Simulation summary

formula & space group & functional & result & experimental value \\
\hline
Bi₃TlLi₂S₆ & C2/m, no. 12 & r2SCAN shifted to the HSE06 gap & long-wavelength refractive index 3.21; optical permittivity ε_opt 10.3; refractive index at a wavelength of 589 nm 3.79; birefringence in the long-wavelength limit 0.283; 589 nm birefringence 0.485; direct-transition absorption onset at α = 1 × 10⁴ cm⁻¹ 1.54 eV & - \\
C₉H₁₄CdKN₃O₁₀ & P1̄, no. 2 & r2SCAN+rVV10 shifted to the HSE06 gap & long-wavelength refractive index 1.63; optical permittivity ε_opt 2.65; refractive index at a wavelength of 589 nm 1.65; birefringence in the long-wavelength limit 0.113; 589 nm birefringence 0.123; Abbe value 50 & - \\
K₂W₃O₁₂Te & P2₁/c, no. 14 & r2SCAN shifted to the HSE06 gap & long-wavelength refractive index 2.06; optical permittivity ε_opt 4.22; refractive index at a wavelength of 589 nm 2.12; birefringence in the long-wavelength limit 0.030; 589 nm birefringence 0.029; Abbe value 21 & - \\
TlZnGaO4 & R3m & r2SCAN shifted to the HSE06 gap & long-wavelength refractive index 2.10; optical permittivity ε_opt 4.43; refractive index at a wavelength of 589 nm 2.26; birefringence in the long-wavelength limit 0.011; 589 nm birefringence 0.040; direct-transition absorption onset at α = 1 × 10⁴ cm⁻¹ 2.00 eV & - \\
Mg₃Ba₂F₁₀ & C2/m, no. 12 & r2SCAN shifted to the HSE06 gap & long-wavelength refractive index 1.48; optical permittivity ε_opt 2.19; refractive index at a wavelength of 589 nm 1.49; birefringence in the long-wavelength limit 0.007; 589 nm birefringence 0.008; Abbe value 110 & - \\
CrO₃H₃ & R3̄, no. 148 & r2SCAN+U shifted to the HSE06 gap & long-wavelength refractive index 1.82; optical permittivity ε_opt 3.32; refractive index at a wavelength of 589 nm 1.85; birefringence in the long-wavelength limit 0.000; 589 nm birefringence 0.000; Abbe value 39 & - \\
SrHfSi2O7 & C2 & r2SCAN shifted to the HSE06 gap & long-wavelength refractive index 1.73; optical permittivity ε_opt 3.00; refractive index at a wavelength of 589 nm 1.75; birefringence in the long-wavelength limit 0.042; 589 nm birefringence 0.044; Abbe value 61 & - \\
Li5Ni4AlO10 & P1 & r2SCAN+U shifted to the HSE06 gap & long-wavelength refractive index 2.29; optical permittivity ε_opt 5.23; refractive index at a wavelength of 589 nm 2.53; birefringence in the long-wavelength limit 0.377; 589 nm birefringence 0.494; direct-transition absorption onset at α = 1 × 10⁴ cm⁻¹ 2.48 eV & - \\
K2ThI6 & P-31m & r2SCAN+rVV10 shifted to the HSE06 gap & long-wavelength refractive index 1.87; optical permittivity ε_opt 3.50; refractive index at a wavelength of 589 nm 1.93; birefringence in the long-wavelength limit 0.007; 589 nm birefringence 0.012; Abbe value 19 & - \\
Sc₂TeO₆ & P321, no. 150 & r2SCAN shifted to the HSE06 gap & long-wavelength refractive index 1.94; optical permittivity ε_opt 3.76; refractive index at a wavelength of 589 nm 1.97; birefringence in the long-wavelength limit 0.032; 589 nm birefringence 0.034; Abbe value 42 & - \\
C₅H₈Cl₃MnNO & P2₁/c, no. 14 & r2SCAN+rVV10 shifted to the HSE06 gap & long-wavelength refractive index 1.71; optical permittivity ε_opt 2.91; refractive index at a wavelength of 589 nm 1.74; birefringence in the long-wavelength limit 0.164; 589 nm birefringence 0.186; Abbe value 29 & - \\
VBaRbS₄ & P2₁/m, no. 11 & r2SCAN+rVV10 shifted to the HSE06 gap & long-wavelength refractive index 2.30; optical permittivity ε_opt 5.27; refractive index at a wavelength of 589 nm 2.52; birefringence in the long-wavelength limit 0.115; 589 nm birefringence 0.178; direct-transition absorption onset at α = 1 × 10⁴ cm⁻¹ 2.66 eV & - \\
VAg₂RbBr₆ & P1, no. 1 & r2SCAN+U+rVV10 shifted to the HSE06 gap & long-wavelength refractive index 2.06; optical permittivity ε_opt 4.23; refractive index at a wavelength of 589 nm 2.03; birefringence in the long-wavelength limit 0.073; 589 nm birefringence 0.207; direct-transition absorption onset at α = 1 × 10⁴ cm⁻¹ 1.83 eV & - \\
ordered Hf₀.₇₅Ti₀.₂₅S₂ & R3̄m, no. 166 & r2SCAN+rVV10 shifted to the HSE06 gap & long-wavelength refractive index 2.92; optical permittivity ε_opt 8.55; refractive index at a wavelength of 589 nm 3.43; birefringence in the long-wavelength limit 0.523; 589 nm birefringence 0.753; direct-transition absorption onset at α = 1 × 10⁴ cm⁻¹ 1.50 eV & - \\
CuSb₂F₁₂ & P1̄, no. 2 & r2SCAN+rVV10 shifted to the HSE06 gap & long-wavelength refractive index 1.47; optical permittivity ε_opt 2.15; refractive index at a wavelength of 589 nm 1.47; birefringence in the long-wavelength limit 0.019; 589 nm birefringence 0.021; Abbe value 88 & - \\
Sr2Sb & P4/nmm & r2SCAN+rVV10 shifted to the HSE06 gap & long-wavelength refractive index 3.22; optical permittivity ε_opt 10.4; refractive index at a wavelength of 589 nm 3.44; birefringence in the long-wavelength limit 0.038; 589 nm birefringence 0.046; direct-transition absorption onset at α = 1 × 10⁴ cm⁻¹ 0.96 eV & - \\
WGd₂O₆ & P2₁2₁2₁, no. 19 & r2SCAN shifted to the HSE06 gap & long-wavelength refractive index 2.10; optical permittivity ε_opt 4.43; refractive index at a wavelength of 589 nm 2.16; birefringence in the long-wavelength limit 0.034; 589 nm birefringence 0.038; Abbe value 30 & - \\
K3PaO4 & P2/c & r2SCAN shifted to the HSE06 gap & long-wavelength refractive index 1.74; optical permittivity ε_opt 3.02; refractive index at a wavelength of 589 nm 1.76; birefringence in the long-wavelength limit 0.059; 589 nm birefringence 0.064; Abbe value 42 & - \\
alpha-Mg₂P₂O₇ & - & r2SCAN shifted to the HSE06 gap & long-wavelength refractive index 1.60; optical permittivity ε_opt 2.56; refractive index at a wavelength of 589 nm 1.61; birefringence in the long-wavelength limit 0.011; 589 nm birefringence 0.011; Abbe value 89 & refractive index 1.602 \\
RbAg3Br4 & I-42m & r2SCAN+rVV10 shifted to the HSE06 gap & long-wavelength refractive index 2.00; optical permittivity ε_opt 4.01; refractive index at a wavelength of 589 nm 2.09; birefringence in the long-wavelength limit 0.189; 589 nm birefringence 0.225; direct-transition absorption onset at α = 1 × 10⁴ cm⁻¹ 2.86 eV & - \\
K3Cr(CN)6 & P21/c & r2SCAN shifted to the HSE06 gap & long-wavelength refractive index 1.60; optical permittivity ε_opt 2.56; refractive index at a wavelength of 589 nm 1.62; birefringence in the long-wavelength limit 0.011; 589 nm birefringence 0.012; Abbe value 37 & refractive index 1.5221 (at 589 nm, least principal value) \\
Np₂CeSr₃N₆ & C2/m, no. 12 & r2SCAN shifted to the HSE06 gap & long-wavelength refractive index 2.92; optical permittivity ε_opt 8.51; refractive index at a wavelength of 589 nm 2.48; birefringence in the long-wavelength limit 0.349; 589 nm birefringence 0.128; direct-transition absorption onset at α = 1 × 10⁴ cm⁻¹ 1.20 eV & - \\
RbNaLiSb & R3m & r2SCAN+rVV10 shifted to the HSE06 gap & long-wavelength refractive index 2.57; optical permittivity ε_opt 6.62; refractive index at a wavelength of 589 nm 3.18; birefringence in the long-wavelength limit 0.039; 589 nm birefringence 0.397; direct-transition absorption onset at α = 1 × 10⁴ cm⁻¹ 0.76 eV & - \\
RbAuNpS3 & Cmcm & r2SCAN+rVV10 shifted to the HSE06 gap & long-wavelength refractive index 2.51; optical permittivity ε_opt 6.28; refractive index at a wavelength of 589 nm 2.95; birefringence in the long-wavelength limit 0.421; 589 nm birefringence 0.918; direct-transition absorption onset at α = 1 × 10⁴ cm⁻¹ 2.03 eV & - \\